formula & symmetry & system & theory & remark & result \\
\hline
YScCSe & No. 186 & - & HSE06 & without LO-TO splitting & highest optical phonon frequency at Γ 577 cm-1 \\
In3AlN2Sb2 & No. 25 & - & r²SCAN & - & lowest zone-centre optic mode frequency (negative when imaginary) 23.44 cm-1 \\
Sr3ZnN2O & P4/mmm & - & r²SCAN & - & D_calc 4.773 g/cm3; unit-cell edge length a 3.807 Å; Sr-site bond distance averaged over the first neighbor shell 2.659 Å \\
Ti8Mo2NiPt & No. 139 & +1.5% isotropic strain within the (100) plane & BEEF-vdW & - & calculated E_gap 0.0 eV \\